Computed values

crystal; space group; method; result; observed
delafossite copper tantalum nitride; R-3m; r²SCAN; "density 9.15 g/cm^3; energy relative to the most stable decomposition products 147 meV per atom"; -
Cs3V2F9; Ama2; r2SCAN+U; volume per atom 19.9 Å³/atom; -
Cs3Bi2Mn2O9; R32; r2SCAN+U; magnetic moment 0.00 μB per atom; -
Sr3InAs3; Pnma; r2SCAN+rVV10; "density 4.89 g/cm^3; energy relative to the most stable decomposition products -27 meV per atom; E_coh per atom 3.74 eV/atom"; -
Ni5HfO4(BO3)2; Pnma; r2SCAN+U; bulk elastic modulus 180 GPa; -
TlLuSe2; R-3m; rev-vdW-DF2; "density 8.05 g/cm^3; energy relative to the most stable decomposition products -74 meV per atom"; -
SrTh2O4(O2); P6_3/mmc; r2SCAN, of the electrons alone, at long wavelengths; "refractive index (RI) 2.009; linear birefringence 0.043"; -
alpha-quartz-type beryllium difluoride; -; r²SCAN; "density 2.40 g/cm^3; E_coh per atom 5.36 eV/atom"; "BeF2 (amorphous): density 1.986 g/cm³ (298 K); BeF2 (phase not stated): cohesive energy 1502 kJ/mol, or 5.189 eV per atom (atomization energy of the solid, per formula unit)"
SrCd2I6; R-3m; HSE06+D3; formation enthalpy -1.06 eV/atom; -
Na2MoSiF6; Fm-3m; r2SCAN+U; "density 2.70 g/cm^3; energy relative to the most stable decomposition products 600 meV per atom"; -
CsCoSnO4; Pmmn; r2SCAN+rVV10; "density 5.71 g/cm^3; energy relative to the most stable decomposition products 7 meV per atom; E_coh per atom 4.65 eV/atom"; -
NiMnTc2O6; R3; r²SCAN; formation enthalpy -1.62 eV/atom; -